Simulation summary

Rb2HgGeSe4 in I-42m, tetragonal; HSE06 hybrid DFT; enthalpy of formation -0.79 eV atom⁻¹
Cd2Zn3Te5 in I-4m2; rVV10; enthalpy of formation -0.40 eV atom⁻¹
TiMoS4 in R3m, rhombohedral; rev-vdW-DF2 (remark: doubtful: it includes the strain energy of another functional's geometry); enthalpy of formation -1.16 eV atom⁻¹
MgYSiGe2 in P3m1, trigonal; MACE-MPA-0 (machine-learned potential); enthalpy of formation -0.26 eV atom⁻¹
BaSrZnAg in F-43m; MS-PBEl; enthalpy of formation -0.16 eV atom⁻¹
TlCdFBr2 in P21/m, monoclinic; SevenNet-0 (machine-learned potential) (remark: doubtful: it includes the strain energy of another functional's geometry); enthalpy of formation -1.31 eV atom⁻¹
HfTiSe2Te2 in P3m1; r2SCAN+D3(BJ); enthalpy of formation -1.15 eV atom⁻¹
LiLuC in F-43m, cubic; HSE06 hybrid DFT (remark: doubtful: it includes the strain energy of another functional's geometry); enthalpy of formation -0.26 eV atom⁻¹
ZnGa2Te2Se2 in C2, monoclinic; HSE06 hybrid DFT; enthalpy of formation -0.62 eV atom⁻¹
W2IrPt in P4/mmm, tetragonal; HSE06 hybrid DFT; enthalpy of formation -0.29 eV atom⁻¹
ordered Ta0.5Nb0.5Al2 in F-43m, cubic; SCAN; enthalpy of formation -0.24 eV atom⁻¹
MoAs2 in Fd-3m, cubic; DFT (PBEsol); enthalpy of formation 0.75 eV atom⁻¹
BaScZn2Ge2 in P-3m1, trigonal; AM05; enthalpy of formation -0.52 eV atom⁻¹
Ti4Ni4In2BiSb in I-4, tetragonal; PET-OMat-S+D3(BJ) (machine-learned potential); enthalpy of formation -0.39 eV atom⁻¹
YCuAl in P-62m; OFR2; enthalpy of formation -0.49 eV atom⁻¹
NaBaZr2O6 in P4/mmm; DFT (PBEsol); enthalpy of formation -2.88 eV atom⁻¹
AgAlGeO4 in I-4, tetragonal; TPSS; enthalpy of formation -1.83 eV atom⁻¹
RbSrTlCl6 in P312, trigonal; DFT (PBEsol); enthalpy of formation -1.64 eV atom⁻¹
HfZr3Zn2In2 in I4mm; DFT (PBEsol); enthalpy of formation -0.30 eV atom⁻¹
Cs2PbBr4 in C2/m; r2SCAN meta-GGA; enthalpy of formation -1.75 eV atom⁻¹
HfZr2GeO8 in P-42m; r2SCAN meta-GGA; enthalpy of formation -3.29 eV atom⁻¹
Hf2CuPdAl2 in C2/m, monoclinic; DFT (PBEsol); enthalpy of formation -0.53 eV atom⁻¹
GaSbO4 in F-43m; MS-B86bl; enthalpy of formation -1.21 eV atom⁻¹
Ba2Al2O5 in C2/m; r2SCAN+D3(BJ)-ATM; enthalpy of formation -3.14 eV atom⁻¹
BaAl2Po4 in I422, tetragonal; MS0 (remark: doubtful: it includes the strain energy of another functional's geometry); enthalpy of formation -0.64 eV atom⁻¹
Ba3HgN2O in P4/mmm, tetragonal; DFT (PBEsol); enthalpy of formation -1.03 eV atom⁻¹
ordered Al0.5Ga0.5VO4 in C2/m, monoclinic; HSE06 hybrid DFT; enthalpy of formation -2.45 eV atom⁻¹
Ti5Sn in Cmmm, orthorhombic; DFT-LDA (remark: doubtful: it includes the strain energy of another functional's geometry); enthalpy of formation -0.20 eV atom⁻¹
CdSnS2 in P4/mmm, tetragonal; HSE06 hybrid DFT; enthalpy of formation -0.47 eV atom⁻¹
Cs2KOI in P4/mmm; MACE-MPA-0 (machine-learned potential); enthalpy of formation -1.30 eV atom⁻¹
NaScH4 in Cmcm, orthorhombic; GAM; enthalpy of formation 0.00 eV atom⁻¹
Hf2SnVO8 in Cmm2, orthorhombic; r2SCAN meta-GGA; enthalpy of formation -2.95 eV atom⁻¹